Calculated properties

Sr6Sc2Al4O15 (C2)
functional: HSE
calculated bandgap: 5.78 eV